DFT results

Ag4 Pd1 Y1 [F-43m], on the lattice of CaPdAg4
functional: DFT-r2SCAN
mean NN distance: 2.880 Å
mean distance d_avg of the 16 nearest atoms from the Y site: 3.239 Å

Hf2 Si1 [I4/mcm], +2.4% biaxial strain in the (001) plane, other dimensions held
functional: DFT-r2SCAN
mean NN distance: 2.759 Å
minimum first-shell distance around Hf: 2.846 Å
first-shell Hf bond distance (max.): 3.586 Å

BaSrZn2SiGa [P3m1], on the lattice of BaSrZn2SiSn
functional: DFT-r2SCAN
mean NN distance: 2.877 Å
mean distance d_avg of the 3 nearest atoms from the Ga site: 2.586 Å

ordered Mg0.5Zn0.5Rh [Fm-3m], on the lattice of MgRh2Si
functional: DFT-r2SCAN
mean NN distance: 2.577 Å
mean distance d_avg of the 8 nearest atoms from the Zn site: 2.577 Å

Ag1 In1 Rh2 [P4/mmm], on the lattice of Rh2ZnIn
functional: DFT-r2SCAN
mean NN distance: 2.675 Å
mean distance d_avg of the 8 nearest atoms from the Ag site: 2.694 Å

ordered GaP0.125As0.375Sb0.5 [R3m], on the lattice of Al8PAs3Sb4
functional: DFT-r2SCAN
mean NN distance: 2.519 Å
mean distance d_avg of the 4 nearest atoms from the Ga site: 2.559 Å

As1 Fr1 Na2 S4 [I-42m], +2.25% biaxial strain in the (100) plane, other dimensions held
functional: DFT-r2SCAN
mean NN distance: 2.533 Å
minimum first-shell distance around Na: 2.873 Å
first-shell Na bond distance (max.): 2.924 Å

Pt3 Ti1 [I4/mmm], on the lattice of TiAl3
functional: DFT-r2SCAN
mean NN distance: 2.703 Å
mean distance d_avg of the 12 nearest atoms from the Pt site: 2.815 Å